Calculations on neutral Ge–Si bond hydrolysis in Ge(OH)3–SiH3 (SiGe cluster model) in water (3 additional explicit water molecules, pure water, direct pathway without an adduct, not the lowest path found) with PBE0-D3(BJ)/SMD//B3LYP-D4 (remark: this method missed its lab check; ωB97M-V's barriers for Ge and SiGe are far above those from measured etch rates) yield a Gibbs energy of activation at 25 °C taken as the largest increase from the reactants or any preceding minimum of 165.3 kJ/mol.

With DFT-r2SCAN, we obtain for an In atom (neighbours O at 2.09, 2.10, 2.18, 2.26 and 2.28 Å; nearest metal Ga at 2.92 Å; 2.17 Å from the defect) at an O vacancy (charge +1; the missing O was bonded to 1 In and 2 Ga; nearest metals Ga at 1.9 Å, In at 2.2 Å, Ga at 2.4 Å, Ga at 3.4 Å and Ga at 3.7 Å) in amorphous In-Ga oxide (In:Ga = 1:5) (remark: not checked against measurements; a learned potential made the glass; this method's Ga and In couplings were 30 to 70% too small in two measured radicals; the isotropic part lacks core polarization; this form is never the stable one in HSE06) an a_iso(¹¹⁵In) of 804 MHz, a weakest principal hyperfine coupling to the indium-115 nucleus of 776 MHz, an A_mid(¹¹⁵In) (hyperfine principal value of intermediate magnitude) of 779 MHz and a principal value of A(¹¹⁵In) with the largest magnitude of 858 MHz.

With scalar-relativistic r²SCAN, we obtain for the Mn + Cs system (two neutral atoms in free space) (lowest-lying state found, taken as positive with the positive pole at Cs) a dipole moment with the atoms 2.2 Å apart of 6.07 D, a dipole moment with the atoms 2.4 Å apart of 6.38 D, a dipole moment with the atoms 2.6 Å apart of 6.53 D, a dipole moment with the atoms 2.8 Å apart of 6.72 D, a dipole moment with the atoms 3 Å apart of 7.00 D and a dipole moment with the atoms 3.25 Å apart of 7.44 D.

With RPBE//rev-vdW-DF2, we obtain for the reaction MoF5* → MoF4* + F* on Mo(110) (remark: it probably has a faster way to split) an intrinsic activation energy of the surface step, from the adsorbed reactant of 0.13 eV and a transition-state energy relative to the gas-phase reactant of -2.49 eV.

Calculations on the reaction NiCp(NO)* → Ni(Cp)* + NO* on Ni/Si-terminated NiSi(111) with RPBE//rev-vdW-DF2 (remark: this method puts whole depositions too far uphill) yield a ΔE_rxn (species adsorbed separately) of -0.72 eV.

With r²SCAN + T-matrix and Boltzmann transport, we obtain for a substitutional Sb impurity at the Si site in 4H-silicon carbide (P6_3mc, hexagonal) (4H polytype, Si(h) site, q = +1, no phonon-carrier scattering, defect concentration 1×10²⁰ cm⁻³) (remark: this method missed its lab check on dopants that give free carriers; the defect's scattering is probably a little low) a κ_lat perpendicular to c at 300 K of 174 W/m-K and a κ_L ∥ c at 300 K of 152 W/m-K.

With HSE06 on r²SCAN+rVV10 geometries, we obtain for Ga0.75Sc0.25N in the NaCl (B1) structure containing 8.33% lanthanum on the metal sites (fully relaxed Ga32Sc12La4N48 supercell, one special quasi-random structure) (remark: not checked against measurements) a valence band offset relative to the wurtzite phase (anion-aligned) of 0.31 eV and a conduction band minimum relative to that of the wurtzite phase, anion-aligned of -0.04 eV.

With RPBE//r²SCAN+rVV10, we obtain for the reaction Mo(cht)(CO)3 → Mo(cht)(CO)2* + CO* (Mo(cht)(CO)3 = tricarbonyl(cycloheptatriene)molybdenum) on bare Pt(111) surface (1.07 nm² of surface per supercell) (remark: r2SCAN+rVV10 missed its lab check on barriers; its electronic state is in doubt) a ΔE‡ relative to the separated reactants of -0.17 eV.

Calculations on the reaction H2O* + I* → HI* + OH* on Ru(0001) with rev-vdW-DF2 yield an O–H distance in the transition state, breaking bond of 2.15 Å, a length of the forming H-I bond in the transition state of 1.71 Å, a transition-state imaginary-mode wavenumber with immobile slab atoms, sign dropped of 71 cm⁻¹, a Q_ads^TS (Bader, net) of -0.35 e and a ZPE difference between transition state and initial state of -0.16 eV.

Calculations on an overlayer of CH species on the ZrSi2(021) slab terminated by Si atoms (bulk axes c < a < b) (slab area 0.92 × 10⁻¹⁴ cm² per cell) with r²SCAN+rVV10//rev-vdW-DF2 (remark: not checked against measurements) yield an E_form per adsorbate (mean, 1.1 nm⁻², reference states CH4(g), H2(g)) of 0.73 eV, an E_form per adsorbate (mean, 4.4 nm⁻², reference states CH4(g), H2(g)) of 0.94 eV and an E_form per adsorbate (mean, 6.6 nm⁻², reference states CH4(g), H2(g)) of 1.24 eV.

With LAK with a full core hole on r²SCAN geometries, we obtain for an O atom (neighbours Ga at 1.84 Å (which has 4 O), Zn at 1.89 Å (4 O), Zn at 1.96 Å (4 O)) in reduced-density amorphous InGaZnO4 (ρ = 5.53 g cm⁻³) (defect-free quenched configuration #1, spectral broadening 1 eV, measured ZnO peak used as the energy calibration standard) (remark: not checked against measurements; a learned potential made the glass) an O K-edge absorption cross section at the 1st of 2 peaks of 1.16 Mb and a σ_abs at O K-edge peak 2 of 2 of 0.73 Mb.

Calculations on gaseous CH2CN (name: cyanomethyl radical) with ωB97M-V//ωB97X-D3(BJ) yield an adiabatic ionisation energy of 10.21 eV and an adiabatic electron affinity of 1.55 eV.

Calculations on the (0 1 -1)/(1 5 -6) asymmetric tilt grain boundary with a 8.9° misorientation about [111] in fcc Ir with PBEsol + Landauer transport (remark: the same calculation in r2SCAN missed its lab check; may not be converged) yield a specific resistance of 0.288 fΩ m², a mean probability of electron backscattering into the (0 1 -1) grain for incidence from that grain of 36.3 %, a mean probability of electron backscattering into the (1 5 -6) grain for incidence from that grain of 37.3 % and a conductance per area from the Landauer formula of 1.279 ×10¹⁵ S/m².

With DFT-HSE06, we obtain for a Si dangling bond (backed by two N and one O) with Sb in place of the Si near the interface of SiO2 on Si3N4 (in the amorphous Si3N4, 0.7 Å away from interface 2) (remark: one site in one model; shallow levels aren't counted) a stable charge state q at E_F = E_V (amorphous Si3N4) of 0.00 e and a stable charge q with the Fermi energy at the amorphous Si3N4 conduction-band edge of -2 e.

With DFT-HSE06, we obtain for amorphous indium gallium zinc oxide (In:Ga:Zn = 4:2:3 in atomic ratio) with interstitial oxygen (site that forms a peroxide in charge state 0, with one O bonded to Zn at 1.91 Å and In at 2.18 Å and the other to In at 2.22, 2.28 and 2.31 Å) (remark: a learned potential made the glass; not checked against measurements, and a related check on crystals missed; one site in one model) a (0/2-) thermodynamic transition level above the valence band edge of 1.06 eV.

With BEEF-vdW on rescaled rev-vdW-DF2 geometries, we obtain for Ga in place of one Cu atom 3.5 Å below the Al-terminated θ-CuAl2(001) surface (remark: the same calculation in rev-vdW-DF2 missed its lab check on pure metals) a substitutional incorporation energy (Ga source: gaseous GaH3 minus 3/2 H2, Cu sink: crystalline Cu) of -0.52 eV.

With HSE06 ΔSCF, we obtain for a C atom (bonded to 4 Si at 1.88 to 1.98 Å; 2.0 Å from the defect's centre; 1.3 Å into the 4H-SiC from the interface at the Si face (0001) of 4H-SiC) at a Si dangling bond (backed by three C) (charge -1; 0.5 Å into the 4H-SiC from the interface at the Si face (0001) of 4H-SiC) in a stack of 4H-SiC with SiO2 films on its polar faces (model 2) (remark: atoms' shifts narrowly missed their lab check; one small model of the interface) a C 1s XPS chemical shift from the mean binding energy in the defect-free 4H-SiC interior of -0.66 eV.

With r²SCAN+rVV10 on rescaled r²SCAN geometries, we obtain for H bound to the Si vacancy in trinickel silicide (Ni3Si) (Pm-3m, cubic) (H coordinated by 3 Ni, vacancy formation energy included, H referenced to H2 gas and removed Si to elemental Si) (remark: not checked against measurements) an energy of solution ΔE_sol (ZPE not included) of 3.34 eV and a ΔE_sol (with r2SCAN ZPE correction) of 3.41 eV.

With rev-vdW-DF2//r²SCAN+rVV10, we obtain for the reaction BH3(g) + H* → BH2* + H2(g) (exchange with a surface group; the two bonds swap partners) at a surface Si atom on H-terminated Si(001)-(2×1) under +3.0% in-plane strain (slab model with a 2.51 nm² lateral cell) (remark: not checked against measurements) an energy of adsorption before reaction, with negative values for bound states of -0.83 eV, a reaction energy from separated reactants to separated products of -0.18 eV, a reaction energy ΔE, separated reactants → adsorbed products (before desorption) of -0.23 eV and an energy of desorption of the gaseous product of 0.04 eV.

Calculations on the conversion of adsorbed Ti(NH2)Br2 and adsorbed hydrogen into adsorbed Ti(NH2)Br and adsorbed HBr on N/Ti-terminated TiN(100) with r²SCAN+rVV10//rev-vdW-DF2 (remark: the same calculation in rev-vdW-DF2 missed its lab check; the saddle is only one stage's, and another may be higher; freeing the products takes more than this barrier; DFT didn't follow the whole path; a reactant or product has no intact minimum) yield an E_a relative to separately adsorbed reactants of 2.30 eV.

With DFT-r2SCAN, we obtain for an O atom (bonded to 2 In and 2 Zn; 3.80 Å from the defect) at interstitial H (charge -1; as H on metal; nearest metals In at 1.8 Å, In at 1.9 Å, Zn at 2.2 Å, Zn at 2.9 Å and Zn at 3.2 Å) in a-InGaZnO (In:Ga:Zn = 1:1:2) (remark: such values missed their lab check; a learned potential made the glass; usually not the lowest form at this charge; includes a lasting rearrangement of the glass) a nuclear quadrupole coupling constant C_Q of ¹⁷O of 2.64 MHz and an electric-field-gradient (EFG) asymmetry η of 0.43.

Calculations on a Ga atom (with a share of the trapped electrons; neighbours O at 1.86, 1.95 and 1.96 Å; H at 1.90 Å; nearest metal Ga at 2.48 Å; 1.52 Å from the defect) at an O vacancy holding one H (charge -1; as H on metal; the missing O was bonded to 3 Ga; nearest metals Ga at 1.5 Å, Ga at 1.7 Å, Ga at 2.1 Å, Ga at 3.2 Å and Ga at 3.4 Å) in amorphous gallium-zinc oxide (5:1 Ga:Zn) with DFT-r2SCAN (remark: a learned potential made the glass; metals trap two of the electrons, and in HSE06 such forms are almost never as stable as charge +1) yield a change in s-orbital occupation in the atomic sphere relative to the same atom in the defect-free structure of 0.06.

With HSE06 on r²SCAN geometries, we obtain for an O atom (bonded to 1 In and 2 Zn; 3.35 Å from the defect) at an O vacancy (charge +2; the missing O was bonded to 1 In, 1 Ga and 1 Zn; nearest metals In at 2.3 Å, Zn at 2.5 Å, Ga at 2.7 Å, In at 3.4 Å and In at 3.5 Å) in amorphous In-Ga-Zn oxide (In:Ga:Zn = 1:1:4) (remark: such values missed their lab check; a learned potential made the glass; the sign means little, as η is near 1) a nuclear quadrupole coupling constant C_Q of ¹⁷O of 3.96 MHz.

Calculations on the elementary step AlH2I* + * → AlHI* + H* on Al3Ti(110) with Al termination with rev-vdW-DF2 (remark: this method missed its lab check) yield an intrinsic activation energy of the surface step, from the adsorbed reactant of 0.42 eV and a transition-state energy relative to the gas-phase reactant of -1.64 eV.

Calculations on gaseous ZrCp2Cl2⁺ (doublet, cation of: dichlorobis(cyclopentadienyl)zirconium) with ωB97X-D3(BJ) yield a Cg–Zr–Cg angle (Cg = Cp ring centroid) of 119 °.

Calculations on As on N's site next to interstitial H in wurtzite GaN (P63mc) (net spin 1 μB at charge 0 and 0 μB at charge -1, in a metastable form at charge 0) with HISS (remark: one charge is never the lowest (negative U); such values missed their lab check) yield an emission bandwidth at 0 K for electron capture by a center of charge 0 of 0.58 eV and an emission linewidth at 0 K for hole capture by the -1 charge state of 0.35 eV.

With r²SCAN+rVV10, we obtain for the reaction Si-O + NH3 → Si-NH2 + H-O of one molecule with one Si-O bond in hydrogen-free a-SiOC containing 9 at.% carbon (Si42C10O64 cell) (post-reaction structure for a 1.61 Å scissile bond chosen as representative, where the attacked silicon had 4 O ligands and the leaving oxygen bound 2 Si at 122° to the bond) (remark: the glass is a bond-switching model; other bonds change too) a Bader charge on the attacked Si atom of 3.18 e, an AIM charge on the departing oxygen atom of -1.47 e, a Bader charge of the molecule-derived N of -1.70 e and a Bader charge of the transferred hydrogen of 0.65 e.

Calculations on SiHSiH adsorbed on the Rh (111) facet with rev-vdW-DF2 (remark: this method missed its lab check; some starts fell apart, so it may be short-lived) yield a ΔE_form (ref. SiH4(g) and H2(g)) of -3.16 eV.

With DFT-r2SCAN, we obtain for interstitial H in bixbyite In2O3 (Ia-3) a d_NN(H–O) at q = +1 of 1.00 Å.

With B3LYP-D4/C-PCM, we obtain for the second intermediate in the aqueous cleavage of the Si-O bond of Si(OH)3-OGe(OH)3 (a cluster model of SiGe's oxide) by water (3 further explicit waters, in pure water, associative path; at this point: adduct) an interatomic distance r(Si-O) for the bond to the departing group of 1.804 Å.

Calculations on cleavage along a (111) plane decorated with B interstitials in copper (Cu) (Fm-3m, cubic) (B coverage 4.52 atoms nm⁻² or 1 per 4 primitive 1×1 cells, no net cell charge, cleavage through a 2.06 Å interlayer gap) with RPBE on rescaled r²SCAN geometries (remark: not checked against measurements) yield a change in rigid work of separation per B atom relative to the pure crystal of 0.80 eV, a critical stress σ_c for rigid cleavage, estimated at the r²SCAN peak-stress opening of 20.4 GPa and a relative change in peak traction compared with the pure crystal, estimated at the r2SCAN peak opening of 17.5 %.

With optB88-vdW//r²SCAN+rVV10, we obtain for the reaction [C5H7O2]* + MoO2Br2 → Br* + [C5H7O2]MoO2Br at a full inhibitor layer of acetylacetone (enol) (bound by Hacac + NH2* → C5H7O2* + NH3; 3.4 per nm²), less one molecule per cell, on amorphous Si3N4 with 4.3 NH2 and 4.3 NH per 100 Å² of surface (1.16 nm² of surface per supercell) (remark: not checked against measurements; its edge-sharing tetrahedra may be unusually reactive; one patch of a glass that a learned potential made; the slab has a lower form) a ΔE‡ relative to the separated reactants of 1.63 eV, a surface reaction barrier starting from the adsorbed state of 2.67 eV, a reaction energy to the adsorbed products, relative to the separated reactants of 0.17 eV and a reaction energy from the separated reactants to the separated products of 0.30 eV.